{"compound": "amorphous InGaZnO4 of low density (4.75 g/cm³)", "system": "hydroxyl's O at interstitial H (charge +1)", "method": "LAK on r²SCAN geometries", "remark": "such values missed their lab check; a learned potential made the glass; some sites aren't minima in HSE06; some sites include a lasting rearrangement of the glass", "size of the quadrupole coupling C_Q of ¹⁷O (mean over the 3 sites where it's bonded to 2 In and 1 Ga) [MHz]": 5.37, "size of the quadrupole coupling C_Q of ¹⁷O (mean over the 3 sites where it's bonded to 2 In and 1 Zn) [MHz]": 6.42, "size of the quadrupole coupling C_Q of ¹⁷O (mean over the 3 sites where it's bonded to 3 In) [MHz]": 5.67, "size of the quadrupole coupling C_Q of ¹⁷O (mean over the 3 sites where it's bonded to 1 In and 1 Ga) [MHz]": 6.60, "size of the quadrupole coupling C_Q of ¹⁷O (mean over the 3 sites where it's bonded to 1 In, 1 Ga and 1 Zn) [MHz]": 6.04, "size of the quadrupole coupling C_Q of ¹⁷O (mean over the 7 sites where it's bonded to 1 In and 2 Zn) [MHz]": 5.34}